First-principles data

Within RPBE ΔSCF on r²SCAN+rVV10 geometries, a surface Ru atom (bonded to O and 9 Ru, and to Ga of the adsorbate; 1.1 Å below the adsorbate-free surface's top heavy atom; one of 2 alike) beside reacted GaCl3 (split into ClGa (on Ru) and 2 × Cl (on Ru)) on Ru(0001) with one hcp-bound O atom per four top-layer Ru atoms (2×2 periodicity) (at a coverage of 0.99/nm²) (remark: its lab check passed, but had no case like this; other products may be lower) is found to have a Ru 3d5/2 binding energy (referenced to the Fermi level, calibrated to one measured line) of 280.02 eV and a ΔBE(Ru 3d5/2) vs. the substrate peak of 0.02 eV.
Within r²SCAN ΔSCF on r²SCAN+rVV10 geometries, a surface Ru atom (bonded to 6 Al and 4 Ru, and to Sn of the adsorbate; level with the adsorbate-free surface's top heavy atom) beside reacted Sn(NMe2)4 (split into C6H18N3Sn (on Al and Ru) and C2H6N (on Al and Ru)) on bare (110) face of RuAl (at a coverage of 1.00/nm²) (remark: its lab check passed, but had no case like this; its calibration, in a metal, may not carry over; other products may be lower) is found to have a Ru 3d5/2 binding energy (referenced to the Fermi level, calibrated to one measured line) of 278.80 eV.